Computed values

X2-Y2SiO5 in C2/c
functional: DFT (PBEsol)
remark: doubtful
hole mass (harmonic mean over directions): 1.951 m_e

C12H6N2O2S2 in P2_1/c, at 6 GPa
functional: r2SCAN+D3(BJ)
remark: doubtful
electron effective mass: 1.39 electron masses

ordered SrMgSi0.5Sn0.5 in P2_1/m
functional: r2SCAN meta-GGA
volume: 28.1 Å³ per atom

Pt2GeSn in Amm2
functional: HSE06 hybrid DFT
density of states within about 0.4 eV of the Fermi level: 0.333 states/eV per atom

Pd9Cr2Ti in P4/mmm
functional: r2SCAN meta-GGA
elastic constant C13: 143.0 GPa
elastic constant C33: 225.5 GPa
elastic constant C44: 95.03 GPa
largest spin moment on one atom: 3.452 μB
Poisson's ratio (Hill average): 0.325
longitudinal speed of sound in a polycrystal: 5.023 km/s

NbZr3HfN5 in Imm2
functional: MS2
density of states within about 0.2 eV of the Fermi level: 0.357 states/eV per atom

MnGe in P213, spins parallel
functional: AM05
magnetic moment: 0.91 μB per atom
experiment: MnGe (B20, P213): saturation moment per atom = 0.95 μB (in a saturating field, 5 K, approximate; field-induced technical saturation above about 13 T, helimagnet, magnetization curves)

Ir3Pt in I4/mmm
functional: mBEEF
density of states within about 0.2 eV of the Fermi level: 1.133 states/eV per atom

Ni5Nb in F-43m, at 6 GPa
functional: DFT-LDA
calculated band gap: 0.00 eV

Sc5RhPd4 in P4/mmm, -2% biaxial strain in the (100) plane
functional: DFT (PBEsol)
density of states within about 0.2 eV of the Fermi level: 0.636 states/eV per atom
mean in-plane stress, positive in tension: -2.996 GPa

Pd2PtCa in P4/mmm
functional: MS-PBEl
calculated band gap: 0.00 eV

Na3LuCl6 in R-3
functional: WC
shear modulus (Hill average): 9.60 GPa
Young's modulus (Hill average): 24.97 GPa
elastic constant C11: 30.88 GPa
elastic constant C12: 14.62 GPa
elastic constant C13: 15.37 GPa

ordered Al0.5Ga0.5N in P3m1
functional: HSE06 hybrid DFT
calculated band gap: 3.80 eV

Ni4CoFe2 in Imm2, cell parameters taken from Fe2PtNi4
functional: DFT (PBEsol)
magnetic moment: 1.38 μB per atom

ordered Sc0.375Ga0.125Al0.5N in Cm, (010) plane strained biaxially by -2%
functional: DFT (PBEsol)
remark: doubtful
hole mass (harmonic mean over directions): 2.962 m_e

SnPbMgS3 in P3m1
functional: DFT (PBEsol)
formation energy: -0.78 eV per atom

Ag2Mg3P2S in P4/mmm
functional: SCAN
calculated band gap: 0.00 eV

Ni7VGe2 in I4/mmm, at 4 GPa
functional: DFT (PBEsol)
volume: 11.9 Å³ per atom

Zn8SeTe7 in R3m
functional: MACE-MPA-0 (machine-learned potential)
volume: 29.1 Å³ per atom

HgPb2SeTe2 in I4/mmm
functional: r2SCAN meta-GGA
density: 8.140 g/cm³
mean distance to the nearest neighbour: 2.806 Å
lattice constant a: 4.617 Å
lattice constant c: 18.17 Å
mean distance from the Hg site to its 6 nearest neighbours: 3.112 Å

ordered MnPt5As0.5P0.5 in I4/mmm, ferromagnetic (101) sheets with alternating magnetization
functional: HSE06 hybrid DFT
magnetic moment: 0.00 μB per atom

Pt6MnTa in P4/mmm
functional: DFT (PBEsol)
remark: doubtful
magnetocrystalline anisotropy (positive for an easy axis): 0.083 meV/atom
magnetocrystalline anisotropy per volume (positive for an easy axis): 0.886 MJ/m³

C5H4N2O2 in P2_1/m, at 2 GPa
functional: HISS
calculated smallest direct gap: 4.887 eV
hole mass (harmonic mean over directions): 6.322 m_e

Ag3ScAs2O8 in C2/m, (100) plane strained biaxially by +2.4%
functional: HSE06 hybrid DFT
lattice constant a: 8.923 Å
lattice constant b: 5.923 Å
lattice constant c: 7.427 Å
density: 5.488 g/cm³
mean distance to the nearest neighbour: 1.845 Å
shortest distance from Sc to its first shell of neighbours: 2.073 Å

NiSi2P3 in Cm
functional: SCAN
density of states within about 0.4 eV of the Fermi level: 0.286 states/eV per atom

CuUP2 in I4/mmm
functional: DFT (PBEsol)
volume: 15.8 Å³ per atom

AlVO3 in P6_3/mmc, ferromagnetic alignment
functional: DFT (PBEsol)
largest spin moment on one atom: 1.851 μB
density of states within about 0.4 eV of the Fermi level: 0.532 states/eV per atom
spin polarisation near the Fermi level: 99.94 %

RuCa2O4 in I4/mmm
functional: r2SCAN meta-GGA
density: 4.652 g/cm³
mean distance to the nearest neighbour: 2.034 Å
lattice constant a: 3.789 Å
lattice constant c: 12.20 Å
mean distance from the Ru site to its 6 nearest neighbours: 1.948 Å

GaLiSe2 in P-4m2
functional: PBEsol+D3(BJ)
formation energy: -0.84 eV per atom

Sn3Se2Te4 in P-3m1
functional: HSEsol+SOC
density of states within about 0.2 eV of the Fermi level: 0.476 states/eV per atom

Mg2GeO4 in I-42d, (001) plane strained biaxially by -1.5%
functional: r2SCAN meta-GGA
energy relative to the unstrained cell: 2.306 meV/atom
mean in-plane stress, positive in tension: -1.751 GPa

InPd4Mn3 in I4/mmm, at 4 GPa
functional: PET-OMat-S (machine-learned potential)
remark: not the ground state
volume: 15.3 Å³ per atom